DFT results

Formula & Space group & Case & Functional & Result \\
\hline
NbSi$_{2}$O$_{6}$ & P$\bar{3}$1m & +1.5% strain along the [0001] axis, no transverse cell relaxation & SCAN+rVV10 & mean density of states in a window of roughly ±0.2 eV centred on E$_{F}$ 0.648 states/eV per atom; strain energy 2.473 meV per atom; uniaxial normal stress (compression negative) 6.099 GPa \\
LaY$_{2}$Co$_{4}$Pb$_{2}$ & C2/m & - & r²SCAN & mean Pb-site bond distance (CN = 5) 2.709 angstrom \\
ZnCd$_{3}$SeTe$_{3}$ & R3m & - & r²SCAN & m$_{h}$* (harmonic average over directions) 0.209 m_e \\
C23H6F10O2S2 & P-1 & at 2 GPa & HSE06+D3(BJ) & computed minimum direct band gap 1.706 eV \\